- tetragonal Al1 Pt1 Si1 [#129]: HSE03+SOC DOS within ~0.2 eV of E$_F$ 0.265 states/eV per atom